First-principles data

BaCl2·H2O (space group Pnma, no. 62), electrons in the conduction band
functional: r2SCAN+SOC
Seebeck coefficient at 600 K (doping 1e+18 per cm³): -519 μV/K
Seebeck coefficient at 600 K (doping 1e+19 per cm³): -326 μV/K
Seebeck coefficient at 600 K (doping 1e+20 per cm³): -162 μV/K
Seebeck coefficient at 600 K (doping 1e+21 per cm³): -60 μV/K

tetragonal LaBiOS2, electrons in the conduction band
functional: r2SCAN+SOC
remark: The undoped crystal's own electrons and holes change the coefficient by 10 μV/K or more up to 10¹⁸ per cm³ at 600 K and up to 10¹⁹ at 900 K, and the second set's often at heavier doping and lower temperature too. Those values hang on the gap, and on giving electrons and holes the same relaxation time. r2SCAN usually makes a gap too narrow. HSE06 gives these bands a gap of 0.68 eV
Seebeck coefficient at 600 K (doping 1e+18 per cm³): -349 μV/K
Seebeck coefficient at 600 K (doping 1e+19 per cm³): -331 μV/K
Seebeck coefficient at 600 K (doping 1e+20 per cm³): -141 μV/K
Seebeck coefficient at 600 K (doping 1e+21 per cm³): -38 μV/K